DFT results

compound & symmetry & system & functional & remark & result \\
\hline
(110)-oriented AuAl$_{8}$ surface & I4/mmm, No. 139 & 12.0-Å-thick slab & LDA (VWN) & doubtful: it includes the strain energy of another functional's geometry & γ$_{surf}$ 1.12 J/m^2 \\
VCu$_{2}$ & I4/mmm, No. 139 & - & HISS & - & electronic DOS in a window of about ±0.2 eV centered on the Fermi energy 0.579 states/eV per atom; avg. Fermi velocity v$_{F}$ 5.456 10⁵ m/s \\